First-principles data

Q: What does r²SCAN on HSE06 geometries give for Sb on Si's site next to Se on Si's site in diamond cubic Si [Fd-3m] (charge 0, spin 1/2, about C3v symmetry, nucleus: Si with 4 Si at 2.36 Å, 5.8 Å from the atom with the most spin, mean of 6 alike) (remark: probably depends on the cell's size; the isotropic part lacks core polarization)?
A: The isotropic HFCC of ²⁹Si is -19.9 MHz and the A_dip(²⁹Si) (A∥ = A_iso + 2A_dip) is -0.46 MHz.

Task: estimate the HSE06 result for Ti on Si's site next to interstitial N in 4H-SiC [P63mc] (4H polytype, charge +2, spin 1/2, on the quasi-cubic site of Si, about Cs symmetry, nucleus: Si with 4 C at 1.84 to 1.90 Å, 2.69 Å from the atom with the most spin, mean of 2 alike) (remark: the isotropic part lacks core polarization).
Answer: isotropic HFCC of ²⁹Si -57.6 MHz and A_dip(²⁹Si) (A∥ = A_iso + 2A_dip) -14.1 MHz